Within r²SCAN, diffusion of interstitial Zr in α-quartz GeO2 (path: the lowest for long-range travel along one line, charge +4) (remark: a rival form or path lies close; not checked against measurements) is found to have a lowest principal value of the saddle's elastic dipole less the ground state's orientation average (positive if it expands the crystal) of -4.6 eV, a middle principal value of the saddle's elastic dipole less the ground state's orientation average (positive if it expands the crystal) of -1.4 eV and a highest principal value of the saddle's elastic dipole less the ground state's orientation average (positive if it expands the crystal) of 6.6 eV. Within HSE, diffusion of interstitial O in fluorite CaF2 (path: the lowest for long-range travel, charge 0) (remark: a rival form or path lies close; not checked against measurements) is found to have a lowest principal value of the saddle's elastic dipole less the ground state's orientation average (positive if it expands the crystal) of 0.3 eV, a middle principal value of the saddle's elastic dipole less the ground state's orientation average (positive if it expands the crystal) of 4.2 eV and a highest principal value of the saddle's elastic dipole less the ground state's orientation average (positive if it expands the crystal) of 4.8 eV.